GaF3(01-12) surface at its five-coordinated site, reaction Ga* + 3 F* + H2(g) → Ga vacancy + GaHF2(g) + HF(g) at a top Ga atom (originally bonded to 5 F), 2.01 nm² cell | r²SCAN+rVV10 (remark: this method missed its lab check on which materials etch) | energy of the overall reaction per atom removed: 5.07 eV